DFT results

Compound  Space group  System  Theory  Remark  Result
L12 CrPt3  Pm-3m  bismuth substituting for platinum (Bi_Pt), 1 out of 24  DFT-r2SCAN  -  density of states within about 0.4 eV of the Fermi level 1.007 states/eV per atom; spin polarisation near the Fermi level 56.99 %; largest spin moment on one atom 3.296 μB
CeSn3S8  Pm-3m  -  SevenNet-0 (machine-learned potential)  -  elastic Debye temperature 166.0 K
Y3NiZn2Al3  P-62m  (10-10) surface, film 18.0 angstroms in thickness  DFT-HSE06  doubtful: it includes the strain energy of another functional's geometry  surface energy 1.3 J/m2
Cs2SrZn2Se4  C2/m  -  MS0  doubtful: it includes the strain energy of another functional's geometry  formation energy -1.3 eV/atom
PbSn2S2Se  Cmc21  (110) surface, 17.0 Å film  MS0  doubtful: it includes the strain energy of another functional's geometry  surface energy 0.1 J/m2
Sc3CuCd3Si2  P-62m  -  SevenNet-l3i5 (machine-learned potential)  -  bulk modulus 93 GPa
FrOsF6  R-3  (11-20) surface, film 4.0 angstroms in thickness  DFT-r2SCAN  -  mean distance to the nearest neighbour 2.045 Å; distance between the film's outermost nuclei 2.925 Å; shortest distance between two atoms 1.886 Å
T2-Ta5B2Si  -  neutral boron interstitial (B_i), supercell size: 32 atoms, reference: pure elements  DFT-PBEsol  -  formation energy 2.0 eV